| formula | symmetry | system | method | substitution energy [eV] |
|---|---|---|---|---|
| AuMn₂S₄ | Fd3̄m | substitutional Bi impurity at the Au site (Bi_Au), substitution level 1/4 | GGA-PBEsol | 1.08 |